Compound & Space group & Functional & Remark & Energy of mixing from PbGe2 and PbSi2 in the P-6m2 structure [meV/atom] \\
\hline
ordered PbSi0.25Ge1.75 & P3m1 & DFT (PBEsol) & doubtful: it includes the strain energy of another functional's geometry & 2.321 \\